First-principles data

formula, system, theory, remark, result
restructured form of adsorbate-free C54-TiSi₂(001) after adsorbing 11.5 S per nm², cell area 1.57 nm², r2SCAN+rVV10, "a rebuilt layer, which a real surface needn't reach", "pre-modification mean Bader charge, lifted surface Si bonded to 4 added S -0.55 e; average Bader atomic charge after the modification, for lifted surface Si bonded to 4 of the added S 2.68 e"
"Si₀.₅Ge₀.₅(100) with the buckled-dimer p(2×2) reconstruction, originally bare, with an adsorbed O density of 0.8 atoms nm⁻²", cell area 1.23 nm², r2SCAN+rVV10, "a rebuilt layer, which a real surface needn't reach; one random arrangement of the alloy", "mean net atomic charge (Bader) before modification, surface Si that gains 1 added O neighbors 0.04 e; post-modification mean Bader charge of surface Si bound to 1 added O 0.91 e; average bond length d_avg of unbroken back bonds to Ge and Si (pre-modification, surface Si that bonds to 1 added O) 2.421 angstrom; mean bond distance ⟨r⟩ after surface treatment for the surviving backbonds to Ge and Si of a surface Si atom with 1 newly attached O 2.387 angstrom"